Simulation summary

Formula  System  Method  Remark  Result
threefold-coordinated Ga atom with one dangling bond and three N neighbours, near the interface between SiO$_{2}$ and the polar faces of GaN  0.7 Å into the GaN from interface 1, the Ga face, (0001), of GaN against SiO2, total charge 0, reaction: Ga• + H2S → Ga-SH + H  HISS  one path at one site in one model; the dangling bond's spin starts on another atom; the released atom ends up bonded, not free; not checked against measurements  E$_{IS}$ relative to neutral DB + H$_{2}$S(g) 0.21 eV; E$_{FS}$ relative to neutral DB + H$_{2}$S(g) 0.86 eV
undercoordinated C atom with three Si neighbours near the interface of 4H-SiC/SiO$_{2}$ on the polar faces of the 4H-SiC  0.8 Å into the 4H-SiC from interface 2, the C face, (000-1), of 4H-SiC against SiO2, total charge 0, reaction: C• + H2S → C-SH + H  r2SCAN  one path at one site in one model; the bonds that change differ from those named; not checked against measurements  E$_{IS}$ relative to neutral DB + H$_{2}$S(g) 0.28 eV; apparent activation energy relative to the separated neutral dangling bond and gas-phase H$_{2}$S 2.59 eV
near-interface Si dangling bond with three Si back-bonds at HfO$_{2}$/Si(001)  0.7 Å into the Si from interface 2, the lower (001) face of Si against HfO2, total charge 0, reaction: Si• + H2S → Si-SH + H  r2SCAN+rVV10  one path at one site in one model; the released atom ends up bonded, not free; the reactants have a lower arrangement; not checked against measurements  E$_{IS}$ relative to neutral DB + H$_{2}$S(g) -0.19 eV